Calculated properties

compound, case, theory, remark, result
clean TiN(100) surface, "reaction [C8H17S]* + Ru(EtCp)2 → EtCp* + [C8H17S]Ru(EtCp) (Ru(EtCp)2 = bis(ethylcyclopentadienyl)ruthenium) at a full inhibitor layer of 1-octanethiol (bound by OctSH → C8H17S* + ½ H2; 5.6 per nm²), less one molecule per cell,, 1.78 nm² cell, gas at 10 Pa", transition-state theory on optB88-vdW//r2SCAN+rVV10, "not checked against measurements; from a constrained structure, not a true saddle; the reference layer relaxed to a lower form; with estimated vibrations", "log k (base 10, k in s⁻¹) for the surface reaction from the adsorbed state at 250 °C -63.5"
a-Si3N4 with an areal density of 4.3 per nm² for NH2 and 4.3 per nm² for NH, "reaction N-H* + Hf(NMe2)4 → N-Hf(NMe2)3* + HNMe2 (Hf(NMe2)4 = tetrakis(dimethylamido)hafnium) at a full inhibitor layer of octylphosphonic acid (bound by OctPO3H2 + NH2* → PC8H18O3* + NH3; 4.3 per nm²), less one molecule per cell,, 1.16 nm² cell, gas at 10 Pa", transition-state theory on optB88-vdW//r2SCAN+rVV10, "not checked against measurements; from a constrained structure, not a true saddle; its edge-sharing tetrahedra may be unusually reactive; one patch of a glass that a learned potential made; the reference layer relaxed to a lower form; the slab has a lower form; with estimated vibrations", "log k (base 10, k in s⁻¹) for the surface reaction from the adsorbed state at 250 °C -44.3"
"amorphous HfO2 with 6.7 OH per nm², carrying the product of Ru(dmbd)(CO)3 → Ru(dmbd)(CO)2* + CO", "reaction Ru(dmbd)(CO)2* + H2 → RuH(CO)2(dmbd·H)*, 1.19 nm² cell, gas at 10 Pa", transition-state theory on HSE06-D3(BJ)//r2SCAN+rVV10, not checked against measurements; one patch of a glass that a learned potential made; the precursor's own reaction is doubtful, "log k (base 10, k in s⁻¹) for the surface reaction from the adsorbed state at 250 °C -4.1"
amorphous SiO2 with 4.1 OH per nm², "reaction [C6H5O]* + HfCl4 → Cl* + [C6H5O]HfCl3 at a full inhibitor layer of phenol (bound by phenol + OH* → C6H5O* + H2O; 4.1 per nm²), less one molecule per cell,, 1.45 nm² cell, gas at 10 Pa", transition-state theory on HSE06-D3(BJ)//r2SCAN+rVV10, not checked against measurements; an unconfirmed saddle; one patch of a glass that a learned potential made; the slab has a lower form; with estimated vibrations, "log k (base 10, k in s⁻¹) for the surface reaction from the adsorbed state at 250 °C -1.8"
clean ruthenium (0001) surface, "reaction [C5H14NSi]* + CoCp2 → C5H5* + [C5H14NSi]Co(C5H5)* (CoCp2 = bis(cyclopentadienyl)cobalt) at a full inhibitor layer of (dimethylamino)trimethylsilane (bound by SiMe3(NMe2) → SiC5H14N* + ½ H2; 1.9 per nm²), 1.57 nm² cell, gas at 10 Pa", transition-state theory on rev-vdW-DF2//r2SCAN+rVV10, "not checked against measurements; from a constrained structure, not a true saddle; its electronic state is in doubt; with estimated vibrations", "log k (base 10, k in s⁻¹) for the surface reaction from the adsorbed state at 250 °C -27.7"
clean copper (111) surface, "reaction [C4H10Si]H* + Ru(EtCp)2 → [C4H10Si]Ru(EtCp)* + EtCpH (Ru(EtCp)2 = bis(ethylcyclopentadienyl)ruthenium) at a full inhibitor layer of butylsilane (bound by SiH3(nBu) → SiC4H11* + ½ H2; 6.1 per nm²), less one molecule per cell,, 1.48 nm² cell, gas at 10 Pa", transition-state theory on rev-vdW-DF2//r2SCAN+rVV10, "not checked against measurements; from a constrained structure, not a true saddle; its electronic state is in doubt; with estimated vibrations", "log k (base 10, k in s⁻¹) for the surface reaction from the adsorbed state at 250 °C -44.4"
"AlN(0001) with 0.75 ML NH2 and 0.25 ML NH3 on the surface Al atoms, after the reaction N-H* + MoO2Br2 → N-MoO2Br* + HBr", "reaction MoO2Br* + H2 → MoHOBr(OH)*, 1.00 nm² cell, gas at 10 Pa", transition-state theory on optB88-vdW//r2SCAN+rVV10, not checked against measurements; the adsorbed and transition states count from slightly different forms of the surface; the polar slab has an unscreened field; the precursor's own reaction is doubtful; the reference surface relaxed to a lower form; with estimated vibrations, "log k (base 10, k in s⁻¹) for the surface reaction from the adsorbed state at 250 °C -3.9"
"Mo(110), with half a layer of O in threefold hollows (2×1)", "reaction MoCl5 → MoCl4* + Cl* at a full inhibitor layer of butanethiol (bound by BuSH → C4H9S* + ½ H2; 5.0 per nm²), 1.82 nm² cell, gas at 10 Pa", transition-state theory on optB88-vdW//r2SCAN+rVV10, "not checked against measurements; each molecule is taken to wait as the bound ion; from a constrained structure, not a true saddle; the adsorbed precursor is ionized, so this holds only at about one per cell; with estimated vibrations", "log k (base 10, k in s⁻¹) for the surface reaction from the adsorbed state at 400 °C -10.2"
bare W(110), "reaction [C2H5S]* + HfCl4 → Cl* + [C2H5S]HfCl3* at a full inhibitor layer of diethyl sulfide (bound by Et2S → C2H5S* + C2H5*; 2.7 per nm²), 1.48 nm² cell, gas at 10 Pa", transition-state theory on r2SCAN+rVV10, "not checked against measurements; from a constrained structure, not a true saddle; the top may be a constrained point on the way into the layer; with estimated vibrations", "log k (base 10, k in s⁻¹) for the surface reaction from the adsorbed state at 250 °C 10.6"
"hydroxylated wurtzite ZnO(0001), with 5.6 bridging OH per nm²", "reaction HfCp(NMe2)3 → Hf(C5H5)(NMe2)2* + NMe2* (HfCp(NMe2)3 = (cyclopentadienyl)tris(dimethylamido)hafnium), 1.08 nm² cell, gas at 10 Pa", transition-state theory on HSE06-D3(BJ)//r2SCAN+rVV10, "r2SCAN+rVV10 missed its lab check on sticking probabilities; a lower, reacted state exists; includes a rearrangement of the surface; the adsorbed molecule has a nearly broken bond; the polar slab has an unscreened field; the saddle may be that of another motion; with estimated vibrations", "log k (base 10, k in s⁻¹) for the surface reaction from the adsorbed state at 250 °C 5.5"
"model of the native oxide film on cobalt, wurtzite CoO(0001) with bridging OH at a surface density of 5.7 nm⁻²", "reaction O-H* + Ru(tmm)(CO)3 → O-Ru(CO)3(tmm·H)* (Ru(tmm)(CO)3 = tricarbonyl(trimethylenemethane)ruthenium) at a full inhibitor layer of aniline (bound by aniline + OH* → C6H6N* + H2O; 3.6 per nm²), 1.40 nm² cell, gas at 10 Pa", transition-state theory on rev-vdW-DF2//r2SCAN+rVV10, "not checked against measurements; an upper limit; from a constrained structure, not a true saddle; the true top may be higher; this method nearly closes the oxide's gap; with estimated vibrations", "log k (base 10, k in s⁻¹) for the surface reaction from the adsorbed state at 250 °C -13.7"
dimerized Si(100)-(2×1) slab bearing one NH2 per dimer along one side of the row and one H per dimer along the other, "reaction Si-H* + Hf(NEtMe)4 → Si-Hf(NEtMe)3* + HNEtMe (Hf(NEtMe)4 = tetrakis(ethylmethylamido)hafnium), 1.18 nm² cell, gas at 10 Pa", transition-state theory on optB88-vdW//r2SCAN+rVV10, r2SCAN+rVV10 missed its lab check on sticking probabilities; a lower path may exist; crowded by its periodic images; with estimated vibrations, "log k (base 10, k in s⁻¹) for the surface reaction from the adsorbed state at 250 °C 2.7"
"OH/H-terminated Si0.5Ge0.5(100) (Si-OH and Ge-H on every dimer, alternating from side to side along the row)", "reaction MoO2Cl2 → MoO2Cl* + Cl* (opening one of the surface's Si-Ge bonds), 1.22 nm² cell, gas at 10 Pa", transition-state theory on HSE06-D3(BJ)//r2SCAN+rVV10, "r2SCAN+rVV10 missed its lab check on sticking probabilities; a lower, reacted state exists; one random arrangement of the alloy; other bonds change too; with estimated vibrations", "log k (base 10, k in s⁻¹) for the surface reaction from the adsorbed state at 250 °C 5.0"
Ge(100)-(2×1):H with one H per dimer atom, "reaction AsH3 → AsH2* + H*, 1.28 nm² cell, gas at 10 Pa", transition-state theory on rev-vdW-DF2//r2SCAN+rVV10, this method missed its lab check on sticking probabilities; with estimated vibrations, "log k (base 10, k in s⁻¹) for the surface reaction from the adsorbed state at 250 °C -5.2"
"model native oxide of Mo: a-MoO3, 4.1 OH nm⁻²", "reaction O-H* + MoO2Cl2 → O-MoO2Cl* + HCl at a full inhibitor layer of ethanol (bound by EtOH + OH* → C2H5O* + H2O; 3.4 per nm²), 1.46 nm² cell, gas at 10 Pa", transition-state theory on optB88-vdW//r2SCAN+rVV10, "not checked against measurements; from a constrained structure, not a true saddle; one patch of a glass that a learned potential made; with estimated vibrations", "log k (base 10, k in s⁻¹) for the surface reaction from the adsorbed state at 400 °C 6.6"
"disordered RuO2 layer on Ru(0001), with 3.8 OH per nm² (a model of ruthenium's native oxide)", "reaction hexyne → C6H10* (in which its C bonds to the surface's O; hexyne = 3-hexyne), 1.57 nm² cell, gas at 10 Pa", transition-state theory on rev-vdW-DF2//r2SCAN+rVV10, this method missed its lab check on sticking probabilities; its electronic state is in doubt; one patch of a glass that a learned potential made; with estimated vibrations, "log k (base 10, k in s⁻¹) for the surface reaction from the adsorbed state at 250 °C 6.2"
OH-terminated hexagonal La2O3(0001) at a coverage of 10.0 OH nm⁻², "reaction O-H* + RuO4 → O-RuO3(OH)*, 1.20 nm² cell, gas at 10 Pa", transition-state theory on HSE06-D3(BJ)//r2SCAN+rVV10, "r2SCAN+rVV10 missed its lab check on sticking probabilities; an electron probably moves on adsorption; its electronic state is in doubt; the slab has a lower form; the surface has many forms, and lower ones may exist; with estimated vibrations", "log k (base 10, k in s⁻¹) for the surface reaction from the adsorbed state at 250 °C 5.4"
a-Al2O3 with a surface OH coverage of 7.2 per nm², "reaction [C5H7O2]* + MoCl5 → Cl* + [C5H7O2]MoCl4* at a full inhibitor layer of acetylacetone (enol) (bound by Hacac + OH* → C5H7O2* + H2O; 3.6 per nm²), less one molecule per cell,, 1.11 nm² cell, gas at 10 Pa", transition-state theory on HSE06-D3(BJ)//r2SCAN+rVV10, not checked against measurements; an unconfirmed saddle; its electronic state is in doubt; one patch of a glass that a learned potential made; the slab has a lower form; with estimated vibrations, "log k (base 10, k in s⁻¹) for the surface reaction from the adsorbed state at 400 °C -1.8"
"bare cubic TaN(100), distorted", "reaction [C4H12NSi]* + Hf(NMe2)4 → NMe2* + [C4H12NSi]Hf(NMe2)3* (Hf(NMe2)4 = tetrakis(dimethylamido)hafnium) at a full inhibitor layer of bis(dimethylamino)dimethylsilane (bound by SiMe2(NMe2)2 → SiC4H12N* + C2H6N*; 1.3 per nm²), 1.54 nm² cell, gas at 10 Pa", transition-state theory on rev-vdW-DF2//r2SCAN+rVV10, "not checked against measurements; from a constrained structure, not a true saddle; its electronic state is in doubt; the ideal slab's distortion is peculiar to this cell; with estimated vibrations", "log k (base 10, k in s⁻¹) for the surface reaction from the adsorbed state at 250 °C -25.9"